Sc3CSb (Cmcm)
functional: r2SCAN
total DOS at the Fermi energy calculated with SOC: 0.67 per eV per atom

MnSn5Se6 (C2/m)
functional: r²SCAN+rVV10
Bader partial charge averaged over Mn sites: 1.16 e
Bader partial charge averaged over Sn sites: 0.92 e
Bader partial charge averaged over Se sites: -0.96 e

NaIrCdH6 (F-43m, no. 216), Mössbauer hyperfine parameters of 193Ir
functional: r2SCAN
isomer shift at Ir nuclei with respect to a metallic Ir absorber: 0.38 mm/s
QS(Ir): 0.00 mm/s

gamma-erbium disilicate
functional: r2SCAN
remark: 4f levels left out
energy above hull (E_hull): 0.0 meV per atom
mass density: 6.03 g/cm³
measured: density 5.82 g/cm³ (type D (monoclinic), powder, 293 K, pycnometer)

Tl2ZrBr5F (I4mm, no. 107)
functional: r²SCAN+rVV10
electron effective mass: 1.50 mₑ

La8RuIr2Pd (P2/m, no. 10)
functional: r2SCAN
density of states at the Fermi energy: 0.87 per eV per atom

Yb2ScNbO6 (Fm-3m, no. 225)
functional: r2SCAN
energy above hull (E_hull): 218 meV per atom
cohesive energy: 6.39 eV atom⁻¹
mass density: 7.52 g/cm³
formation energy E_f calculated with spin–orbit coupling (SOC): -3.214 eV atom⁻¹

LaAg2Zn9 (R-3m, no. 166)
functional: r2SCAN
hyperbolic spectral bandwidth Δ(ħω): 0.00 eV
mean interband ε″ (800–2500 nm): 47

Rb5Au2Te (I4/mcm, no. 140)
functional: r2SCAN
reflectance at 450 nm: 27 %
reflectance at 550 nm: 18 %
reflectance at 633 nm: 10 %
reflectance at 650 nm: 8 %

BaGaSn (P3m1, no. 156)
functional: r2SCAN
average Bader volume of Ba: 30.2 Å^3
average Bader volume of Ga: 28.3 Å^3
average Bader volume of Sn: 37.5 Å^3

ferrous titanate (Cmcm, no. 63)
functional: HSE06
magnitude of the largest Fe magnetic moment within atomic spheres: 3.29 μ_B
measured: FeTiO3 (ilmenite, R-3): ordered moment 4 μB (for Fe)

LaRh2Ga2 (I4/mmm)
functional: r2SCAN
EFG V_zz (La): -15.7 ×10²¹ V/m²
(V_xx − V_yy)/V_zz at the La site: 0.00
magnitude of the La quadrupole coupling constant: 78.4 MHz
maximum lanthanum nuclear quadrupole resonance (NQR) frequency: 16.8 MHz
EFG V_zz (Rh): 2.65 ×10²¹ V/m²
(V_xx − V_yy)/V_zz at the Rh site: 0.00

ThIr2Ge2 (P4/nmm, no. 129)
functional: r2SCAN
spectral position of the reflectivity minimum: 550 nm
minimum reflectance of the dip: 43 %

C10H5ClO3 (P-1)
functional: r²SCAN+rVV10
Bader partial charge averaged over C sites: 0.31 e
Bader partial charge averaged over H sites: 0.13 e
Bader partial charge averaged over O sites: -1.19 e
Bader partial charge averaged over Cl sites: -0.20 e

Ni9RuGa2 (P4/mmm, no. 123)
functional: r2SCAN
magnetic moment per atom: 0.50 Bohr magnetons per atom

La5Ir2Ge5 (C2/m), 193Ir Mössbauer spectrum
functional: r2SCAN
isomer shift at Ir nuclei with respect to a metallic Ir absorber: 0.96 mm/s